a-SiO<sub>2</sub> (1.4 free OH nm⁻²), etch step (*O)SiF3 + HF(g) + HF(g) → *OH + HF(g) + SiF4(g) (HF breaking the last Si-O back bond, with a second HF as the proton's relay; once the site has reacted with 2 HF), at the Si that starts bonded to F at 1.56, F at 1.57, F at 1.58 and O at 1.59 Å, whose 1.59 Å bond breaks, 1.45 nm² cell
functional: transition-state theory on RPBE//r2SCAN+rVV10
remark: r2SCAN+rVV10 missed its lab check on barriers; a lower path may exist; one patch of a glass that a learned potential made; one site of one small amorphous model; the barrier may be largely the molecule's release from another site; the surface is metastable, as it has a lower form
log10 of the rate constant of crossing the barrier in s⁻¹ (from the adsorbed state, 25 °C): -9.6
log10 of the rate constant of crossing the barrier in s⁻¹ (from the adsorbed state, 250 °C): -0.2
log10 of the rate constant of crossing the barrier in s⁻¹ (from the adsorbed state, 600 °C): 4.8